Simulation summary

r2SCAN+rVV10 predicts that monoclinic P4O3S6 in P21/m has a mean Bader charge (P) of 2.32 e, a mean Bader charge (O) of -1.58 e and a mean Bader charge (S) of -0.76 e.